Computed values

HP-Bi2O3 [P31c]; PBEsol (remark: doubtful); reciprocal of the direction-averaged inverse hole effective mass 1.200 mₑ